Mg$_{3}$ZnGe$_{2}$O$_{8}$ [#166] by PBEsol+D3(BJ) → effective mass of electrons 0.29 mₑ
AlB2-type TiB2 [P6/mmm] by PET-OMat-S (machine-learned potential) (remark: without LO-TO splitting) → highest optical phonon frequency at Γ 884 cm⁻¹